Q: What does r2SCAN+rVV10 give for one Cl2 molecule in organosilicate glass (SiCOH) with CH3/Si = 2/3 (Si27C18O45H54 model) (most favorable site in one cell, center to nearest glass atom 2.29 Å before insertion, shortest contact after insertion 2.71 Å for Cl–O, no thermal motion) (remark: the glass is a bond-switching model; for the intact gas, which may also react with the glass)?
A: The Bader charge q_mol of the molecule is -0.03 e, the molecular bond length is 1.998 angstrom, the largest single-atom displacement of the glass network is 0.78 angstrom and the host strain energy is 0.07 eV.